Task: estimate the r²SCAN+rVV10//rev-vdW-DF2 result for Al(N(CH3)2)Cl2* → AlCl2* + N(CH3)2* on the Al-terminated NiAl(100) surface (remark: the same calculation in rev-vdW-DF2 missed its lab check).
Answer: activation energy from the adsorbed reactant 1.02 eV and transition-state energy relative to the gas-phase reactant -2.27 eV

Q: What does r²SCAN give for an O atom (bonded to 3 Ga; 3.78 Å from the defect) at an O vacancy (charge +2; the missing O was bonded to 3 Ga; nearest metals Ga at 2.3 Å, Ga at 2.3 Å, Ga at 2.9 Å, Ga at 3.0 Å and Zn at 3.3 Å) in amorphous GaZnO_x (Ga/Zn = 5/1) (remark: such values missed their lab check; a learned potential made the glass; includes a lasting rearrangement of the glass)?
A: The NQCC C_Q for ¹⁷O is 5.44 MHz and the quadrupolar asymmetry parameter ηQ is 0.38.

Q: What does TASK on r²SCAN geometries give for GaP (F-43m) with a substitutional beryllium concentration of 1.5×10²¹ cm⁻³ (6.25% of the gallium sublattice) (periodic array of neutral dopants, at the undoped r2SCAN lattice, no spin-orbit coupling) (remark: the same calculation in HSE06 missed its lab check)?
A: The optical effective mass of the undoped host at the same hole concentration in the rigid-band approximation is 0.461 m_e and the ħω_p (unscreened, undoped host in the RBA, equal hole density) is 2.15 eV.

Task: estimate the r²SCAN + T-matrix result for Sc on Al's site in alpha-Al2O3 [R-3c] (neutral) (remark: not checked against measurements).
Answer: lowest phonon scattering resonance frequency (sharp or broad) from phase-shift analysis 7.4 THz

Task: estimate the r²SCAN ΔSCF on r²SCAN+rVV10 geometries result for an S atom (in SH; bonded to H, and to Sn of the surface; accepting 2 H bonds from O, donating an H bond to O) of the adsorbed product of the step OH* + H2S → SH* + H2O on hydroxylated rutile SnO2(110) with 4.7 terminal and 4.7 bridging OH per nm² (coverage 0.78 per nm²) (remark: not checked against measurements; the product may have lower forms).
Answer: S 2p3/2 binding energy shift relative to S bonded to 2 H in gas-phase H2S -2.84 eV, initial-state term of ΔEB(S 2p3/2) relative to S attached to 2 H in H2S gas -0.27 eV and core-hole screening part of the S 2p3/2 CLS relative to S coordinated to 2 H in an isolated H2S molecule -2.57 eV

Task: estimate the PBEsol ΔSCF on r²SCAN geometries result for a defect pair of arsenic substituting for nitrogen and boron substituting for gallium in GaN (charge +2, atom: As with 1 N at 2.10 Å, 1 B at 2.16 Å and 3 Ga at 2.30 to 2.49 Å, part of the defect) (remark: such values missed their lab check).
Answer: As 3d binding energy minus that of arsenic substituting for gallium in charge state +2 -2.76 eV

Q: What does r²SCAN+rVV10 give for a single Zn adatom at a close-packed step of Au(100)?
A: The ΔE(terrace → step foot) is -0.104 eV.

Q: What does RPBE give for a silicon dangling bond back-bonded to three oxygen atoms near the interface of SiO2 with Si(001) (3.1 Å into the amorphous SiO2 from interface 1, total charge 0, reaction: Si• + NH3 → Si-NH2 + H) (remark: one path at one site in one model; the bonds that change differ from those named; not checked against measurements)?
A: The ETS relative to neutral DB + NH3(g) is 0.49 eV.

Q: What does DD-PBE0 on HSE06 geometries give for a defect pair of hafnium substituting for gallium and an oxygen self-interstitial in β-Ga2O3 [C2/m, no. 12] (charge 0, spin 1/2, on the Ga site with 6 O at a mean 2.00 Å, about C1 symmetry, nucleus: O with 3 Ga at 1.84 to 1.94 Å, 2.2 Å from the atom with the most spin) (remark: this charge is never the stable one)?
A: The ¹⁷O hyperfine coupling (Axx + Ayy + Azz)/3 is -45.9 MHz, the ¹⁷O anisotropic HFCC A_aniso (A∥ = A_iso + 2A_aniso) is -22.1 MHz, the ¹⁷O nuclear quadrupole coupling e²Qq/h is 4.69 MHz and the Voronoi spin population of the atom is 0.121 electrons.

Task: estimate the RPBE ΔSCF on r²SCAN+rVV10 geometries result for a C atom (bonded to H and 2 C; one of 5 alike) of intact adsorbed MgCp2 on bare Co(0001) (coverage 1.19 per nm²) (remark: not checked against measurements; partly dissociated, with a bond stretched by over 18%; at best metastable, as a reacted form is lower).
Answer: core-level C 1s binding-energy shift (relative to C bonded to H, 2 C and Mg in gaseous MgCp2, after adding the adsorbate-free surface's work function) -0.95 eV

Task: estimate the r²SCAN result for Nb on Zr's site in monoclinic ZrO2 [P21/c] (net spin 0 μB at charge +1 and 1 μB at charge 0) (remark: the host also self-traps holes; such energies were too low in their lab check).
Answer: vertical transition energy for radiative hole capture, initial charge state 0 2.42 eV and vertical optical ionization energy, hole to the valence band, initial charge state +1 3.97 eV

Task: estimate the r²SCAN-D4//ωB97X-D3(BJ) result for the gas-phase ion-pair formation e⁻ + Ru(CO)(tBu-dad) → Ru(CO)⁺ + tBu-dad⁻ + e⁻ (tBu-dad: 1,4-di-tert-butyl-1,4-diazabutadiene) (remark: not checked against measurements; a ground state's spin is unsure).
Answer: thermodynamic threshold energy at 0 K 10.43 eV

Task: estimate the PBEsol on HSE06 geometries result for a defect pair of magnesium substituting for silicon and antisite silicon on the carbon sublattice in 4H-SiC (4H polytype, charge +3, spin 1/2, on the quasi-cubic site of C and the quasi-cubic site of Si, about Cs symmetry, nucleus: Si with 3 C at 1.86 to 1.89 Å, 3.25 Å from the atom with the most spin).
Answer: Voronoi spin population of the atom 0.008 electrons

Q: What does r²SCAN+rVV10 give for an adatom of Cl on free-standing monolayer ZrNCl (β) (remark: a further charge may be stable)?
A: The q at EF = E_VBM + Eg/2 is 0.00 e.

Task: estimate the PW6B95-D3(BJ)//ωB97X-D3(BJ) result for the gas-phase reaction TaH2F3 + H2 → TaH3F2 + HF (remark: the same calculation in ωB97M-V missed its lab check on transition metals' reaction enthalpies).
Answer: ΔH of reaction at 298 K 160.2 kJ/mol

Q: What does r²SCAN + transition-state theory with a kT/h prefactor give for an interface-adjacent O vacancy in the Al2O3/In0.5Ga0.5As(001) heterostructure with a cation-terminated In0.5Ga0.5As surface (5.8 Å into the amorphous Al2O3 from interface 1, the upper cation-terminated (001) face of In0.5Ga0.5As against Al2O3, total charge 0, reaction: the O vacancy + H2 → 2 H on its cations) (remark: one path at one site in one model; the H2 is bound to the site; not checked against measurements)?
A: The decadic logarithm of the ZPVE-corrected rate constant of the reverse reaction in s⁻¹ at 125 °C is -11.8 and the decadic logarithm of the ZPVE-corrected rate constant of the reverse reaction in s⁻¹ at 400 °C is -1.4.

Q: What does r²SCAN give for Mg at the coincidence interface of Ru(0001) with Al-terminated α-Al2O3(0001) (most stable site, one solute atom per 0.76 nm², matched at 3:1 surface cells, rotated by 30°, Al2O3 strained by -1.6% and -1.6%) (remark: an idealized interface, with no sites tried inside the Al2O3)?
A: The r_min(Mg–O) measured from the solute is 2.06 Å, the r_min(Mg–Al) measured from the solute is 2.59 Å, the r_min(Mg–Ru) measured from the solute is 2.65 Å and the atomic volume of the Mg solute (Voronoi) is 14.0 Å³.

Task: estimate the r²SCAN with HSE06 band edges result for silver substituting for indium in InAlP2 [P-4m2, no. 115] (remark: a further charge may be stable).
Answer: highest stable charge state 0.00 e and lowest stable net charge -2 e

Q: What does HSE06 + transition-state theory with r²SCAN prefactors give for an interstitial N2 molecule in amorphous In-Ga-Zn oxide (In:Ga:Zn = 1:4:1) (mean over sites beside voids) (remark: a learned potential made the glass; not checked against measurements; a lower hop is often missed; one hop doesn't show how mobile it is)?
A: The log₁₀(k/s⁻¹) of the lowest-barrier N2 migration hop at 100 °C, q = 0 is -13.3, the log₁₀(k/s⁻¹) of the lowest-barrier N2 migration hop at 250 °C, q = 0 is -5.9 and the log₁₀(k/s⁻¹) of the lowest-barrier N2 migration hop at 400 °C, q = 0 is -1.8.

Q: What does LAK on r²SCAN geometries give for a Ga atom (bonded to 4 O; 2.54 Å from the defect) at interstitial H (charge -1; as a hydroxyl; nearest metals Ga at 2.3 Å, Zn at 2.4 Å, Ga at 2.5 Å, Ga at 2.5 Å and Zn at 2.7 Å) in amorphous Ga-Zn oxide (Ga:Zn = 2:1) (remark: such values missed their lab check; a learned potential made the glass; metals trap two of the electrons; includes a lasting rearrangement of the glass)?
A: The ⁷¹Ga quadrupole coupling constant (C_Q) is 13.3 MHz.

Task: estimate the CCSD(T)//ωB97X-D3(BJ) result for the polar dissociation of an isolated GeCl3(NCO) molecule to GeCl3⁺ and NCO⁻ by electron impact (remark: not checked against measurements).
Answer: thermodynamic threshold energy at 0 K 8.88 eV

Q: What does RPBE//r²SCAN+rVV10 give for the ligand transfer F* + Zn(CH3)2 → CH3* + ZnF(CH3), which hands CH3 to a top Sc atom (originally bonded to 5 F) on fivefold-coordinated site on ScF3(100) (1.62 nm² cell) (remark: r2SCAN+rVV10 missed its lab check on barriers; no saddle was found; the product has a lower form)?
A: The intrinsic activation energy (relative to the adsorbed reactant) is 1.79 eV and the overall barrier including desorption (largest rise from any state to a later one) is 2.12 eV.

Task: estimate the r²SCAN with HSE06 band edges result for interstitial Ar in zinc-blende GaP [F-43m] (with the pure elements as reservoirs) (remark: a lower state may be missing; not checked against measurements).
Answer: formation energy with the Fermi level at midgap 5.90 eV and lowest-formation-energy charge state at midgap 0.00 e

Q: What does DD-RSH-CAM give for Ce on Ge's site in α-quartz GeO2 [P3121] (remark: less sure for a partly filled d or f shell; the host's gap may be too wide; not checked against measurements)?
A: The donor level (+/0) above Ev is 2.80 eV, the donor ionization energy (+/0) is 5.58 eV, the acceptor ionization energy (0/-) is 6.53 eV and the acceptor level (0/-) below Ec is 1.85 eV.

Q: What does harmonic transition-state theory on optB88-vdW//rev-vdW-DF2 give for the reaction RuCl3* → RuCl2* + Cl* on Al/Ru-terminated RuAl(110) (remark: the same calculation in rev-vdW-DF2 missed its lab check on barriers)?
A: The lg(k_fwd/s⁻¹) at 200 °C is 11.6, the lg(k_fwd/s⁻¹) at 300 °C is 11.8, the lg(k_fwd/s⁻¹) at 400 °C is 11.9 and the log10 of the reverse reaction rate per site in s⁻¹ at unit coverages and 300 °C is 7.5.

Q: What does harmonic transition-state theory on optB88-vdW//rev-vdW-DF2 give for the reaction HI* → H* + I* on Ru(0001) precovered with 3.1 Me-amd per nm² (1.59 nm² cell, Me-amd: N,N'-dimethylacetamidinate) (remark: the same calculation in rev-vdW-DF2 missed its lab check on clean surfaces' barriers; any barrier to entering the layer is left out; the saddle is mainly another motion than the bond's breaking)?
A: The log10 of the reactive uptake coefficient at 300 °C, excluding site blocking by the layer is -2.9.

Q: What does LDA give for bilayer MoSSe along the AbA BcB → AbA CaC sliding path (bottom layer Se-Mo-S, top layer S-Mo-Se, read upward) (at +2% biaxial strain, sites lettered from the bottom, anions in capitals) (remark: the same calculation in r2SCAN+rVV10 missed its lab check)?
A: The FK-model width of a shear domain boundary is 3.16 nm.

Task: estimate the rev-vdW-DF2 result for the dissociation of adsorbed Al(CH3)3Cl into adsorbed Al(CH3)3 and Cl on Rh(100) (remark: this method puts whole depositions too far uphill).
Answer: energy change of the surface reaction, each species adsorbed on its own -1.46 eV

Q: What does PBEsol on r²SCAN+rVV10 geometries give for a shorted capacitor of wurtzite Ga0.67Sc0.33N (0001) between Ta-ended TaC(111) electrodes (8 cation planes thick, ordered alloy with zigzag chains of the rarer cation, rock-salt TaC strained to fit the film, abrupt single-domain model) (remark: the same calculation in r2SCAN+rVV10 missed its lab check; a band edge may be pinned at the Fermi level; includes any change in the interface's bonding)?
A: The change in electron barrier height on polarisation reversal (pointing away from the electrode minus towards it) is 0.77 eV.

Q: What does r²SCAN give for a defect pair of beryllium substituting for boron and a hydrogen interstitial in c-BN (charge 0, Cs symmetry, atom: the defect's H, with 1 N and 1 Be as neighbours)?
A: The on-site force constant along the stiffest axis (all other atoms fixed) is 38.0 eV/Å², the on-site force constant along the intermediate principal axis (all other atoms fixed) is 9.66 eV/Å², the on-site force constant along the softest direction (all other atoms fixed) is 2.92 eV/Å² and the ΔZPE (H − D, harmonic approximation) is 99 meV.

Q: What does r²SCAN+rVV10 give for a surface Pt atom (bonded to 9 Pt, and to N of the adsorbate; 0.2 Å above the adsorbate-free surface's top heavy atom; one of 2 alike) beside the adsorbed product of the step Ti(NMe2)4 → Ti(NMe2)3* + NMe2* on Pt(111) (clean surface) (coverage 0.94 per nm²) (remark: the program warned about the relaxation's electronic state; the product may have lower forms)?
A: The Pt-Pt bond length (min) is 2.73 Å, the max. Pt-Pt bond distance is 2.96 Å and the platinum–nitrogen bond distance to the adsorbate is 2.18 Å.

Task: estimate the HSE06 on r²SCAN geometries result for an O atom (bonded to 1 Ga and 3 Zn; 3.90 Å from the defect) at an O vacancy with one H 3.0 Å away (charge -1; as H on metal; the missing O was bonded to 1 In and 2 Zn; the metals nearest to the vacant site are In at 1.5 Å, Zn at 1.7 Å, Zn at 2.6 Å, Ga at 3.1 Å and Zn at 3.1 Å) in a-In–Ga–Zn–O with cation ratio In:Ga:Zn = 1:1:4 (remark: such values missed their lab check; a learned potential made the glass; metals trap two of the electrons, and in HSE06 such forms are almost never as stable as charge +1).
Answer: NQCC C_Q for ¹⁷O -2.62 MHz